1. the gas-phase abstraction ReF6 + CH3 → ReF5 + CH3F: PBE0-D3(BJ)//ωB97X-D3(BJ) (remark: the same calculation in ωB97M-V missed its lab check on transition metals' reaction enthalpies; strong spin-orbit coupling is left out) heat of reaction ΔH at 298 K -85.8 kJ/mol
2. the reaction WOF4* → WF4* + O* on Si-terminated tetragonal WSi2(112) precovered with 3.2 N(CH3)2 per nm², 1.24 nm² cell: r2SCAN+rVV10//rev-vdW-DF2 (remark: the same calculation in rev-vdW-DF2 missed its lab check on clean surfaces' barriers; the barrier may be too high, as the path starts above the reactants' lowest state; the surface itself rearranges; a lower path, on which other bonds change too, may exist; only an estimate, as no saddle converged; further bonds break past the saddle) activation energy (E$_{a}$) relative to the adsorbed reactant state 0.85 eV
3. antipolar orthorhombic (Pbca) ZrO$_{2}$ doped with 6.25 cat.% Ba, charge-compensated by oxygen vacancies on 3.12% of the O sites, epitaxially strained to the (001) plane of the polar phase at 0% biaxial strain, in its own lowest-energy orientation, single Zr$_{30}$Ba$_{2}$O$_{62}$ SQS: DFT-PBEsol (remark: not checked against measurements) total energy difference with respect to the Pca2_1 ferroelectric film -18.5 meV per formula unit
4. Si vacancy near the interface of a pseudomorphically strained Si layer on Si$_{0.75}$Ge$_{0.25}$(001), 7.6 Å from interface 1 on the Si$_{0.75}$Ge$_{0.25}$ side, at a site with 1 Ge and 3 Si nearest neighbours: TASK (remark: one site in one model; one charge is only metastable; a broken-symmetry spin state; the same calculation in HSE06 missed its lab check) (+1/0) charge transition level above the VBM of Si$_{0.75}$Ge$_{0.25}$ -0.13 eV
5. InAl7N8 (Cm), Au on In's site, an ordered alloy: DFT-r2SCAN shortest Au–N bond length, q = -1 2.17 Å, displacement of Au from the lattice site in charge state -1 0.17 Å, shortest Au–N bond length, q = -2 2.15 Å, displacement of Au from the lattice site in charge state -2 0.34 Å
6. perovskite SrZrO$_{3}$:Ga,Ta (1 Ga_Zr + 1 Ta_Zr per 8 f.u.), lowest-energy config. found, stress = 0, SG P$\bar{1}$, pseudocubic a ≤ b ≤ c: DFT (LDA) (remark: the same calculation in r2SCAN+rVV10 missed its lab check) soft phonon frequency for polarization along a 89 cm-1, soft-mode frequency along the b axis 163 cm-1, soft phonon frequency for polarization along c 80 cm-1, fraction of the a-axis ionic permittivity due to the soft mode 0.12, fractional soft-mode contribution to ε$_{ion}$ along b 0.10, proportion of the ionic dielectric response along c arising from the soft phonon 0.19
7. the reaction Rh(cod)(Cp)* → Rh(cyclo[CCH2CH2CHCHCH2CH2CH])(Cp)* + H* on Rh(211), cod: 1,5-cyclooctadiene: rev-vdW-DF2 (remark: this method missed its lab check; an adsorbate's ring lies on the surface, and has nearly left its metal) activation energy (E$_{a}$) relative to the adsorbed reactant state 0.34 eV
8. amorphous indium gallium zinc oxide with an atomic ratio of In:Ga:Zn = 3:1:1, O atom (of a hydroxyl; neighbours In at 2.10 Å (which has 5 O), Zn at 2.24 Å (4 O), In at 2.28 Å (6 O); H at 0.975 Å; 0.97 Å from the defect) at interstitial H (charge -1; as a hydroxyl; nearest metals Ga at 2.5 Å, In at 2.6 Å, In at 2.7 Å, Zn at 2.8 Å and In at 2.8 Å): HSE06 on r2SCAN geometries (remark: such values missed their lab check; a learned potential made the glass; it may ionize in a larger cell; metals trap two of the electrons, and in HSE06 such forms are almost never as stable as charge +1) C_Q(¹⁷O) -5.54 MHz, η (EFG) 0.15